formula, space group, method, result
Ga₂Sr, "I4₁/amd, no. 141", r2SCAN, net magnetization 0.00 Bohr magnetons per atom
Co₂RbAs₂, "I4/mmm, no. 139", "phonons alone in PBEsol, at 300 K", 300 K mean free path of conduction electrons 10.9 nm